Computed values

transition-state theory on rev-vdW-DF2//r2SCAN+rVV10 predicts that the reaction C7H18NO3Si* + H* → C7H19NO3Si at a full inhibitor layer of (3-aminopropyl)triethoxysilane (bound by APTES + H* → SiC7H18NO2* + C2H6O; 1.7 per nm²) on amorphous HfO2 with 6.7 OH per nm² (1.19 nm² cell) (remark: r2SCAN+rVV10 missed its lab check on layers' densities and losses; one patch of a glass that a learned potential made; the reference surface relaxed to a lower form) has an Arrhenius activation energy of the forward reaction at 250 °C of 1.08 eV, a log10 of the first-order rate constant of the forward reaction in s⁻¹ at 250 °C of 2.8, a common logarithm of the rate coefficient for the reverse process (per second) at 250 °C of 12.5, a −kB d ln k_des/d(1/T) of the gaseous product at 250 °C of 2.40 eV and a log10 of the rate coefficient for desorption of the gaseous product in s⁻¹ at 250 °C of -0.7. transition-state theory on rev-vdW-DF2//r2SCAN+rVV10 predicts that Mo(CO)6 adsorbed on a full inhibitor layer of thiophene (bound by thiophene → C4H3S* + ½ H2; 3.9 per nm²), less one molecule per cell, on bare TiN(100) surface (supercell area 1.78 nm², p_gas = 10 Pa) (remark: not checked against measurements; with estimated vibrations) has a log10 of the equilibrium fractional coverage of the molecular (non-dissociated) precursor state at 250 °C, ignoring its reactions of -7.3. transition-state theory on optB88-vdW//r2SCAN+rVV10 gives MoCl5 adsorbed on a full inhibitor layer of octylphosphonic acid (bound by OctPO3H2 + OH* → PC8H18O3* + H2O; 4.1 per nm²) on amorphous SiO2 with 4.1 OH per nm² (1.45 nm² cell, gas at 10 Pa) (remark: not checked against measurements; one patch of a glass that a learned potential made; the slab has a lower form; with estimated vibrations) a log10 of the equilibrium fractional coverage of the molecular (non-dissociated) precursor state at 400 °C, ignoring its reactions of -8.0.